DFT results

| crystal | case | functional | remark | result |
|---|---|---|---|---|
| Ba-doped polar orthorhombic Hf₀.₇₅Zr₀.₂₅O₂ (Pca2₁) with Ba on 6.25% of cation sites and charge-compensating vacancies on 3.12% of O sites | fully relaxed, single Hf₂₃Zr₇Ba₂O₆₂ SQS | r²SCAN+rVV10 | - | ECN of O 3.2; mean interatomic distance from O to its bonded neighbors 2.129 Å |
| polar orthorhombic (Pca21) Hf0.75Zr0.25O2 with Ca on 3.12% of the cation sites and compensating vacancies on 1.56% of the O sites | stress-free, one quasi-random Hf23Zr8CaO63 cell | r²SCAN+rVV10 | - | ECN of O 3.4; mean interatomic distance from O to its bonded neighbors 2.133 Å |
| Mg-doped polar orthorhombic Hf₀.₅Zr₀.₅O₂ (Pca2₁) with Mg on 6.25% of cation sites and charge-compensating vacancies on 3.12% of O sites | +2% biaxial strain relative to the polar phase's (111) plane, lowest-energy orientation for this phase, one Hf₁₅Zr₁₅Mg₂O₆₂ SQS cell | r²SCAN+rVV10 | - | ECN of O 3.4; mean interatomic distance from O to its bonded neighbors 2.139 Å |
| Li/B co-doped zinc-blende ZnO (4.17% Li and 4.17% B, as fractions of cation sites) | fully relaxed, single Zn₄₄Li₂B₂O₄₈ SQS | r²SCAN+rVV10 | - | ECN of O 3.5; mean interatomic distance from O to its bonded neighbors 1.882 Å |
| monoclinic P21/c ZrO₂ co-doped with Si (3.12%) and Ti (3.12%) on the cation sublattice | fully relaxed, single Zr₃₀SiTiO₆₄ SQS | r²SCAN+rVV10 | - | ECN of O 3.2; mean interatomic distance from O to its bonded neighbors 2.103 Å |
| Na/Ga co-doped zinc-blende ZnO (16.7% Na and 16.7% Ga, as fractions of cation sites) | fully relaxed, single Zn₃₂Na₈Ga₈O₄₈ SQS | r²SCAN+rVV10 | - | ECN of O 3.6; mean interatomic distance from O to its bonded neighbors 1.954 Å |
| tetragonal (P42/nmc) HfO2 with Y on 9.38% of the cation sites and V on 9.38% of the cation sites | stress-free, one quasi-random Hf26Y3V3O64 cell | r²SCAN+rVV10 | - | ECN of O 2.9; mean interatomic distance from O to its bonded neighbors 2.062 Å |
| zinc and molybdenum co-doped tetragonal-phase ZrO₂ (P42/nmc), at 6.25% and 6.25% of cation sites, respectively | fully relaxed, single Zr₂₈Zn₂Mo₂O₆₄ SQS | r²SCAN+rVV10 | the tetragonal cell is distorted, and is tetragonal only on average | ECN of O 3.1; mean interatomic distance from O to its bonded neighbors 2.102 Å |
| HfO₂ + 6.25 at.% Y + 6.25 at.% P (cation basis), orthorhombic Pbca, antipolar | fully relaxed, single Hf₂₈Y₂P₂O₆₄ SQS | r²SCAN+rVV10 | - | ECN of O 3.0; mean interatomic distance from O to its bonded neighbors 2.055 Å |
| Na/Y co-doped zinc-blende ZnO (16.7% Na and 16.7% Y, as fractions of cation sites) | fully relaxed, single Zn₃₂Na₈Y₈O₄₈ SQS | r²SCAN+rVV10 | - | ECN of O 3.7; mean interatomic distance from O to its bonded neighbors 2.021 Å |
| Hf₀.₅Zr₀.₅O₂:(Sc,Cl) in the polar Pca2₁ phase, 6.25% cation-site Sc and 3.12% anion-site Cl | fully relaxed, single Hf₁₅Zr₁₅Sc₂O₆₂Cl₂ SQS | r²SCAN+rVV10 | - | ECN of O 3.4; mean interatomic distance from O to its bonded neighbors 2.140 Å; ECN of Cl 3.1; mean interatomic distance from Cl to its bonded neighbors 2.459 Å |
| Sn-doped rocksalt Zn₀.₆₇Mg₀.₃₃O with Sn on 4.17% of cation sites and charge-compensating cation vacancies on 4.17% | fully relaxed, single Zn₂₈Mg₁₆Sn₂O₄₈ SQS | r²SCAN+rVV10 | - | ECN of O 5.7; mean interatomic distance from O to its bonded neighbors 2.114 Å |